LiNbO3-type LiTaO₃, Pb_Ta defect by DD-RSH-CAM (remark: spin-orbit coupling matters here, and is left out; this method missed its lab check) → (+3/-1) thermodynamic transition level above the valence band edge 2.02 eV, (+3/-1) thermodynamic transition level below the conduction band edge 4.53 eV, (-1/-3) thermodynamic transition level above the valence band edge 4.68 eV, (-1/-3) thermodynamic transition level below the conduction band edge 1.86 eV
4H-SiC with SiO₂ films on its polar faces, C vacancy (charge 0; 6.4 Å into the 4H-SiC from the interface at the Si face (0001) of 4H-SiC; nearest its centre are Si at 1.8 Å, Si at 1.8 Å and Si at 1.9 Å) in a stack by PBEsol on HSE06 geometries (remark: atoms' shifts narrowly missed their lab check; one small model of the interface) → mean defect-induced chemical shift of the silicon 2p binding energy (initial state, 2 atoms at 1.8 Å from the defect centre) 0.28 eV, defect-induced ΔEB(Si 2p) (initial state, one atom 1.9 Å from the defect center, lower of 2 distinct values there) 0.08 eV, change in Si 2p binding energy on introducing the defect (initial-state model, single atom, higher in value of 2 kinds of site 1.9 Å from the defect centre) 0.14 eV, initial-state contribution to the defect-induced C 1s binding-energy shift ΔEB, averaged over 2 atoms 2.9 Å from the defect center (algebraically lower of 2 distinct shifts at that distance) 0.40 eV, change in C 1s binding energy on introducing the defect (initial-state model, single atom, higher in value of 2 kinds of site 2.9 Å from the defect centre) 0.45 eV, defect-induced C 1s BE shift in the initial-state approximation (one atom, 3.0 Å from the defect center) 0.41 eV
the reaction AlHF* → AlF* + H* on Al/Ru-terminated RuAl(110) by r2SCAN+rVV10//rev-vdW-DF2 (remark: this method puts whole depositions too far uphill; the slab's lower magnetic state isn't used) → energy of reaction with all species adsorbed separately 0.07 eV
Ru [P63/mmc], randomly placed Sb atoms on Ru sites, 3.1 per 100 lattice sites by r2SCAN on PBEsol geometries → rough proportion of the projected density of states (PDOS) at the Fermi energy due to ruthenium 100 %, rough proportion of the projected density of states (PDOS) at the Fermi energy due to antimony 0.0 %